crystal & symmetry & system & method & remark & result \\
\hline
PdIn & Pm-3m & Ti substituting for In, 25% Ti & PBEsol+DMFT & - & largest screened d-shell local moment in the paramagnetic phase 0.973 μB; maximum equal-time d-shell moment 1.769 μB \\
LaCo$_4$Ga & #187 & substitutional Zn impurity at the Ga site (Zn$_{\mathrm{Ga}}$), 1/6 substitution & PBEsol+DMFT & - & largest screened d-shell local moment in the paramagnetic phase 0.725 μB; maximum equal-time d-shell moment 1.594 μB \\
Cr2GaC MAX phase & P63/mmc & - & PBEsol+DMFT & - & largest screened d-shell local moment in the paramagnetic phase 0.365 μB; maximum equal-time d-shell moment 1.949 μB \\
HfTiV$_2$N$_4$ & #160 & - & PBEsol+DMFT & - & largest screened d-shell local moment in the paramagnetic phase 0.836 μB; maximum equal-time d-shell moment 1.935 μB; m*/m$_{band}$ 1.885 \\
VH$_4$O$_2$Cl$_2$ & #12 & substitutional Br impurity at the Cl site (Br$_{\mathrm{Cl}}$), 1/10 substitution & PBEsol+DMFT & not the ground state & largest screened d-shell local moment in the paramagnetic phase 2.970 μB; maximum equal-time d-shell moment 3.039 μB \\
MnCr2GeS6 & R3 & - & PBEsol+DMFT & - & largest screened d-shell local moment in the paramagnetic phase 4.624 μB; maximum equal-time d-shell moment 4.666 μB \\
MoNi$_2$Si$_2$ & #127 & substitutional As impurity at the Si site (As$_{\mathrm{Si}}$), 1/12 substitution & PBEsol+DMFT & - & largest screened d-shell local moment in the paramagnetic phase 0.080 μB; maximum equal-time d-shell moment 1.741 μB \\
SrRuP2O8 & C2/m & N substituting for O (site 1 of 3), 12.5% N & PBEsol+DMFT & - & largest screened d-shell local moment in the paramagnetic phase 0.757 μB; maximum equal-time d-shell moment 1.552 μB \\
manganese mononitride (MnN) & #225 & - & PBEsol+DMFT & not the ground state & largest screened d-shell local moment in the paramagnetic phase 2.987 μB; maximum equal-time d-shell moment 3.298 μB \\
CrCo$_2$ & #63 & (0 0 1) surface plane, t$_{film}$ = 5.9 Å & PBEsol+DMFT & - & largest screened d-shell local moment in the paramagnetic phase 1.040 μB; maximum equal-time d-shell moment 2.433 μB; m*/m$_{band}$ 1.827 \\
WRu$_5$ & - & thin (10$\bar{1}$0)-oriented layer, ~8 Å slab cut parallel to {11-20} of the hexagonal parent structure, with Ir occupying the outermost Ru sites & PBEsol+DMFT & - & largest screened d-shell local moment in the paramagnetic phase 0.110 μB; maximum equal-time d-shell moment 1.563 μB; m*/m$_{band}$ 1.077 \\
ZnB2CrO6 & R-3 & neutral Zn-on-Cr antisite, 40-atom cell & PBEsol+DMFT & - & largest screened d-shell local moment in the paramagnetic phase 2.616 μB; maximum equal-time d-shell moment 2.897 μB \\
MnPd$_2$Ga & #123 & neutral Pd antisite on the Ga site (Pd$_{\mathrm{Ga}}$), supercell of 32 atoms & PBEsol+DMFT & - & largest screened d-shell local moment in the paramagnetic phase 3.956 μB; maximum equal-time d-shell moment 4.041 μB \\
Mn3CuAl4 & P4/mmm & neutral Mn-on-Cu antisite, 32-atom cell & PBEsol+DMFT & - & largest screened d-shell local moment in the paramagnetic phase 2.603 μB; maximum equal-time d-shell moment 2.983 μB \\
BaVNiAs2 & I-4m2 & (100) surface, 4.0 Å film & PBEsol+DMFT & - & largest screened d-shell local moment in the paramagnetic phase 1.508 μB; maximum equal-time d-shell moment 2.203 μB \\
Fe5Ga3 & Cmmm & Ru substituting for Fe (site 1 of 3), 20% Ru & PBEsol+DMFT & - & largest screened d-shell local moment in the paramagnetic phase 2.059 μB; maximum equal-time d-shell moment 2.448 μB \\
LaCoNiAs$_2$ & #67 & substitutional Si impurity at the As site (Si$_{\mathrm{As}}$) (4-fold site), 1/12 substitution & PBEsol+DMFT & - & largest screened d-shell local moment in the paramagnetic phase 0.143 μB; maximum equal-time d-shell moment 1.379 μB \\
Zr$_4$VCN$_4$ & #107 & (1 1 0) surface plane, t$_{film}$ = 9.0 Å & PBEsol+DMFT & - & largest screened d-shell local moment in the paramagnetic phase 2.214 μB; maximum equal-time d-shell moment 2.594 μB \\
CoPtCu$_4$Al & #6 & - & PBEsol+DMFT & - & largest screened d-shell local moment in the paramagnetic phase 1.178 μB; maximum equal-time d-shell moment 1.718 μB; m*/m$_{band}$ 2.051 \\
copper trifluoride (CuF$_3$) & #167 & - & PBEsol+DMFT & - & largest screened d-shell local moment in the paramagnetic phase 1.784 μB; maximum equal-time d-shell moment 1.835 μB \\
CaV$_2$O$_5$ & #11 & substitutional Li impurity at the Ca site (Li$_{\mathrm{Ca}}$), 1/4 substitution & PBEsol+DMFT & - & largest screened d-shell local moment in the paramagnetic phase 0.990 μB; maximum equal-time d-shell moment 1.584 μB \\
Ta$_2$Mn & #139 & (0 0 1) surface plane, t$_{film}$ = 4.8 Å & PBEsol+DMFT & - & largest screened d-shell local moment in the paramagnetic phase 0.670 μB; maximum equal-time d-shell moment 1.889 μB; m*/m$_{band}$ 1.726 \\
trilayer nickelate La-438 & - & - & PBEsol+DMFT & - & largest screened d-shell local moment in the paramagnetic phase 0.487 μB; maximum equal-time d-shell moment 1.056 μB \\
Rb2MnI6 & Fm-3m & neutral I vacancy, 36-atom cell & PBEsol+DMFT & - & largest screened d-shell local moment in the paramagnetic phase 4.333 μB; maximum equal-time d-shell moment 4.413 μB \\